{"formula": "NaCl-type HfC", "case": "(001) facet, 11.6 Å thin film", "xc": "GGA-PBEsol", "work function [eV]": 4.3, "experiment": "HfC (Fm-3m): work function = 3.47 eV (298 K)"}